A 2D sheet of tantalum disulfide was studied in DFT (r2SCAN), where its workfunction equals 6.1 eV.